First-principles data

Sr4HfTiO8 (space group Cmmm, orthorhombic) by r2SCAN meta-GGA => calculated band gap 3.03 eV